formula & space group & case & functional & remark & result \\
\hline
amorphous Ga2O3 & - & O atom (bonded to 3 Ga; 3.99 Å from the defect) at interstitial H (charge +1; as a hydroxyl; nearest metals Ga at 2.2 Å, Ga at 2.3 Å, Ga at 2.6 Å, Ga at 2.9 Å and Ga at 2.9 Å) & HSE06 on r2SCAN geometries & such values missed their lab check; a learned potential made the glass; includes a lasting rearrangement of the glass & C_Q(¹⁷O) 5.74 MHz \\
a-SiO2 with an OH site density of 4.1 sites/nm² & - & reaction Mo(CO)6 → Mo(CO)5* + CO at a full inhibitor layer of CF3COOH (bound by CF3COOH + OH* → C2O2F3* + H2O; 3.4 per nm²), less one molecule per cell,, simulation cell cross-section 1.45 nm² & r2SCAN+rVV10 & not checked against measurements; one patch of a glass that a learned potential made; the slab has a lower form & TS energy relative to separated reactants 0.76 eV; energy barrier with respect to the adsorbed state 1.44 eV; shift of the transition-state energy by the inhibitor, inhibited less uninhibited surface, each at its best site 0.38 eV; energy change of reaction from isolated reactants to adsorbed products 0.38 eV; reaction energy to the fully separated products, referenced to the separated reactants 0.60 eV \\
bare CoSi2(111), ending in a Si-Co-Si trilayer & - & tetrakis(dimethylamido)hafnium adsorbed, 1.10 nm² cell & r2SCAN+rVV10 & - & shortest distance from the molecule's N to the surface's Si 1.87 angstrom; shortest distance from the molecule's Hf to the surface's Si 2.85 angstrom; maximum Hf-N bond elongation upon adsorption 13 %; net Bader charge of the adsorbed molecule -0.68 e \\
hexagonal La2O3 & P-3m1, #164 & Ti_La center & DD-RSH-CAM & - & distance between Ti and its nearest neighbor O in the -4 charge state 1.98 angstrom; off-center distance of the Ti dopant, charge state -4 0.45 angstrom; distance between Ti and its nearest neighbor O in the -5 charge state 1.93 angstrom; off-center distance of the Ti dopant, charge state -5 0.43 angstrom \\
decomposition of adsorbed cyclic CH(SiCl)CHCHCHCH to adsorbed cyclopentadienyl and adsorbed SiCl on the silicon-terminated (011) surface of RhSi in the MnP structure (axes ordered b < a < c) & - & - & harmonic transition-state theory on optB88-vdW//rev-vdW-DF2 & the same calculation in rev-vdW-DF2 missed its lab check on barriers & log10(k_1/s⁻¹), forward step, T = 200 °C 5.5; log10(k_1/s⁻¹), forward step, T = 300 °C 6.9; log10(k_1/s⁻¹), forward step, T = 400 °C 7.8; log10 of the reverse rate coefficient in s⁻¹ per surface site at 300 °C, for unit coverages of the reacting species 8.9 \\
ZnInGaO4 & R3m, #160 & Mg_In center, ordered structure, -1 charge state, defect concentration 1×10²⁰ cm⁻³, electron-phonon scattering neglected & r2SCAN + T-matrix and Boltzmann transport & this method missed its lab check on dopants that give free carriers; the defect's scattering is probably a little low; the real, disordered material conducts heat much less well & ⟨τ_ph-def⁻¹⟩ at 0.5 THz 0.015 ns⁻¹; ⟨τ_ph-def⁻¹⟩ at 1 THz 0.22 ns⁻¹; ⟨τ_ph-def⁻¹⟩ at 1.5 THz 1.0 ns⁻¹; ⟨τ_ph-def⁻¹⟩ at 2 THz 2.3 ns⁻¹; ⟨τ_ph-def⁻¹⟩ at 3 THz 25 ns⁻¹; ⟨τ_ph-def⁻¹⟩ at 4 THz 39 ns⁻¹ \\
surface reaction MoOF4_ads → MoOF3_ads + F_ads on single-crystal Mo(111) & - & - & rev-vdW-DF2 & it probably has a faster way to split & TS Mo···F distance (bond cleavage) 2.53 angstrom; rigid-slab imaginary frequency at the first-order saddle point, given as a positive number 126 cm^-1; net adsorbate charge at the transition state from Bader analysis -2.23 e; ΔZPE‡ (forward) -0.02 eV \\
hydrogenated amorphous silicon, with 10% H (modelled as H12Si108) & - & one HF molecule, at one cell's bottleneck, in a ring of 10 Si atoms, centred 2.02 Å from the nearest atom of the undisturbed glass, closest contact H to Si 2.22 Å & transition-state theory on r2SCAN+rVV10 & not checked against measurements; a learned potential made the glass; bonds of the glass change; for the intact gas, which may also react with the glass; another electronic state may be lower; one of the path's saddles is unconfirmed, so the barrier may be too low; uncertain by an order of magnitude or more; a real film may be far more permeable & cell-specific log10 permeability (mol/(m s Pa), dilute gas, T = 25 °C) -53.7; cell-specific log10 permeability (mol/(m s Pa), dilute gas, T = 200 °C) -39.2; cell-specific log10 permeability (mol/(m s Pa), dilute gas, T = 400 °C) -31.9 \\
bare ruthenium(0001) & - & inhibitor layer of aniline (bound by aniline → C6H6N* + ½ H2), simulation cell cross-section 1.57 nm² & RPBE//r2SCAN+rVV10 & r2SCAN+rVV10 missed its lab check on layers' densities and losses & saturation density of molecules, until sites are exhausted or further molecules bind over 2.0 eV more weakly than the first 2.5 molecules per nm² \\
cubic TiC & - & Si_Ti center & DFT (PBEsol) & not checked against measurements & principal value of the isotropic elastic dipole tensor, P (positive = expansive) -4.6 eV \\
gas-phase reaction ScCl2(NHtBu) → ScCl2 + NHtBu & - & - & ωB97M-V//PBE0-D3(BJ) & not checked against measurements & bond dissociation enthalpy, ΔH_298 395.2 kJ/mol; Gibbs free energy change of the reaction at 298 K and 1 bar 341 kJ/mol; Gibbs free energy change of the reaction at 500 K and 1 bar 302 kJ/mol; Gibbs free energy change of the reaction at 700 K and 1 bar 262 kJ/mol \\
Zn adatom on free-standing DV-graphene with 4 rim C atoms exchanged for O & - & in its adsorbed configuration & r2SCAN+rVV10 & this method missed its lab check & magnitude of z relative to the sheet midplane 2.85 angstrom \\
corundum (Al2O3) & - & Mo_i center & r2SCAN with HSE06 band edges & a lower state may be missing; a further charge may be stable; a charge may not be stable & lowest stable net charge -4 e \\
gaseous CoO(OH)2⁻ & - & quintet, anion of: dihydroxooxocobalt & ωB97X-D3(BJ) & - & length of the shortest bond between central Co and ligand O 1.663 angstrom; largest Co–O separation between centre and ligand 1.867 angstrom; smallest O–Co–O bond angle 118 degrees; ∠(O–Co–O)_max 121 degrees \\
h-BN & P63/mmc & interstitial Ti & HSE06 hybrid DFT & a lower state may be missing; this method missed its lab check & highest thermodynamically stable charge state 2 e; lowest stable net charge -1 e \\
nitrogen in place of oxygen plus added hydrogen close to where amorphous Al2O3 meets the (001) surface of bixbyite-phase In2O3 & - & located in bixbyite-type In2O3 at a distance of 0.1 Å from interface 1 & HSE06 hybrid DFT & one site in one model; the passivant doesn't stay bonded at the defect; this method missed its lab check & Fermi contact coupling of 14N at the atom carrying the most spin, charge state +1 31.1 MHz \\
monoclinic ZrO2 & P21/c & F on O's site next to interstitial H, in its lowest form at each charge & DD-r2SCAN & not checked against measurements & defect relaxation volume for q = 0 1.3 Å3; slope of the defect formation energy versus biaxial strain in the (001) plane (tensile positive) for charge state 0 -40 meV/%; strain derivative of the defect formation energy under uniaxial tension along [100], charge state 0 -23 meV/% \\
amorphous In-Ga mixed oxide with a molar In-to-Ga ratio of 1:1 & - & In atom (bonded to 5 O and 1 H; to 6 O without the defect; 1.95 Å from the defect) at an O vacancy holding two H (charge +2; as one H on metal and a hydroxyl; the missing O was bonded to 1 In and 2 Ga; nearest metals In at 2.0 Å, Ga at 2.2 Å, Ga at 2.2 Å, Ga at 3.2 Å and In at 3.3 Å) & r2SCAN meta-GGA & such values missed their lab check, which had only other elements; a learned potential made the glass; the structure isn't a minimum in HSE06 & ¹¹⁵In nuclear quadrupole coupling constant (C_Q) 137 MHz; η (EFG) 0.66 \\
dissociative electron attachment to gas-phase AlF(NH2)2 yielding F⁻ and Al(NH2)2 & - & - & B2GP-PLYP-D3(BJ)//ωB97X-D3(BJ) & not checked against measurements & E_th (thermochemical, 0 K) 3.49 eV \\
gaseous Rh(hfac)(CO) & - & name: carbonyl(hexafluoroacetylacetonato)rhodium & PBE0-D3(BJ)//ωB97X-D3(BJ) & not checked against measurements & vertical IE 8.53 eV; first adiabatic ionization energy 8.36 eV; vertical electron affinity 1.97 eV; EA_adiab 2.35 eV; VDE of the anion 2.88 eV \\
reaction TaO(OH)2(g) → TaO(OH)(g) + OH(g) & - & - & ωB97M-V//ωB97X-D3(BJ) & not checked against measurements; spin-contaminated & bond dissociation energy D_0 5.51 eV \\
β-Si3N4 & P6_3/m, #176 & V_N-C_N complex, charge +1, spin 1/2, on the N site with 3 Si at a mean 1.74 Å and the N site with 3 Si at a mean 1.74 Å, about C1 symmetry, nucleus: N with 3 Si at 1.73 to 1.75 Å, 3.09 Å from the atom with the most spin & HSE06 hybrid DFT & this charge is never the stable one & ¹⁴N Fermi contact hyperfine constant 3.02 MHz; ¹⁴N anisotropic hyperfine constant b (A∥ = a + 2b) 1.43 MHz; ¹⁴N quadrupole coupling constant e²qQ/h -2.14 MHz; quadrupole asymmetry parameter 0.06; Voronoi spin population of the atom 0.026 electrons; integrated s spin density inside the atomic PAW sphere 0.001 electrons \\
layered hexagonal AlN co-doped with 12.5 cat% Mg and 12.5 cat% Ti, held flat & - & no applied stress, one SQS realization with cell contents Al36Mg6Ti6N48 & HSE06 on r2SCAN+rVV10 geometries & not checked against measurements & VBM relative to wurtzite, aligned at the anions 0.46 eV; CBM relative to wurtzite CBM (aligned at the anions) 0.12 eV \\
gas-phase reaction MoO3 → MoO2 + O & - & - & a collision-limit estimate on PBE0-D3(BJ) with Lindemann falloff & not checked against measurements & log10 of the upper-bound first-order rate constant (s⁻¹) at 300 °C under 100 Pa of N2 -37.0 \\
amorphous In-Ga-Zn oxide (In:Ga:Zn = 10:1:1) & - & O atom (bonded to 3 In and 1 Zn; 2.70 Å from the defect) at interstitial H (charge -1; as a hydroxyl; nearest metals In at 2.6 Å, Zn at 2.6 Å, In at 2.7 Å, In at 2.8 Å and Zn at 2.9 Å) & r2SCAN meta-GGA & such values missed their lab check; a learned potential made the glass; it may ionize in a larger cell; metals trap two of the electrons, and in HSE06 such forms are almost never as stable as charge +1 & C_Q(¹⁷O) -2.09 MHz; η (EFG) 0.13 \\
fully oxygen-covered TiN(111), with the O adatoms extending the N sublattice and a third of them carrying H & - & C atom (in C4H12N, which has no bond to the surface; bonded to 2 H, N and C) of reacted BuNH2 (turned into C4H12N (with H from the slab, with no bond to the surface)), surface concentration Γ = 1.08 nm⁻² & RPBE ΔSCF on r2SCAN+rVV10 geometries & its lab check passed, but had no case like this; an idealized termination; other products may be lower; a charge-transfer final state, so the main line may lie higher & C 1s BE (vs. E_F, one-point calibration to experiment) 287.90 eV \\
gamma-InSe & R3m & Br on Se's site, on the 3a site with 3 In neighbours at a mean 2.65 Å & r2SCAN+rVV10 & - & Bader charge of the Br atom in charge state +1 -0.56 e \\
dissociative electron attachment to gas-phase LaOF yielding O⁻ and LaF & - & - & r2SCAN-D4//ωB97X-D3(BJ) & not checked against measurements & E_th (thermochemical, 0 K) 5.86 eV \\
pseudomorphic Ti on bare TiN(111), ending in Ti & - & - & DFT (PBEsol) & the same calculation in r2SCAN+rVV10 missed its lab check on wetting; the slab's magnetism may be an artefact & formation energy per atom of monolayer 1 relative to the unstrained bulk metal (negative = wetting) -0.03 eV; per-atom energy of added monolayer 2 with the unstrained bulk metal as zero -0.05 eV; per-atom energy of added monolayer 3 with the unstrained bulk metal as zero 0.08 eV; Δγ for the first monolayer, bulk-metal reference -0.05 J m-2; energy released per atom on forming the first monolayer from free gas-phase atoms (positive if exothermic) 5.85 eV \\
Si–N scission by H2O (aq, H3PO4-assisted) at corner SiH-NH of cage Si4(NH)6 (Si3N4 cluster model, H at other corners) & - & 3 additional explicit water molecules, 1 M etchant, associative mechanism & ωB97M-V/C-PCM//B3LYP-D4 & this method missed its lab check; rough, as its top isn't a saddle; ωB97M-V's Si-N barriers are far below those from measured etch rates & effective activation Gibbs energy at 25 °C (maximum rise above the lowest preceding minimum, reactants included) 25.5 kJ/mol; decadic logarithm of the Eyring–Polanyi rate per bond in s⁻¹ at 25 °C with etchant at 1 mol dm⁻³ 8.3 \\
interstitial H near the interface of HfO2/SiO2 on Si(110) & - & 2.7 Å into the amorphous SiO2 from interface 3, the second interface of SiO2 with HfO2, bonded to 1 O at charge +1, bonded to 2 Hf at charge -1 & TASK & one site in one model; shallow levels aren't counted; its depth differs with its charge & stable defect charge at E_F − E_V = 0, with E_V that of Si 1 e; stable defect charge at the n-type limit of the Si gap (E_F = E_CBM) -1 e \\
non-crystalline In–Ga–Zn oxide with [In]:[Ga]:[Zn] = 1:3:6 & - & O atom (of a hydroxyl; neighbours Ga at 2.01 Å (which has 4 O), Zn at 2.07 Å (4 O), In at 2.27 Å (5 O); H at 1.013 Å; 1.01 Å from the defect) at interstitial H (charge +1; as a hydroxyl; nearest metals Ga at 2.4 Å, In at 2.6 Å, In at 2.6 Å, Zn at 2.7 Å and Zn at 2.9 Å), smeared by 1 eV, energy axis anchored to the peak position measured for ZnO & LAK with a full core hole on r2SCAN geometries & such values missed their lab check; a learned potential made the glass & X-ray absorption onset E_onset at the O K edge (0.25 Mb criterion) 533.55 eV; centroid energy of the O K-edge absorption spectrum between 528 and 548 eV 539.69 eV; location of the 1st of 2 maxima in the O K-edge absorption cross-section 535.3 eV; absorption peak position E_peak at the O K edge (peak 2 of 2) 538.9 eV \\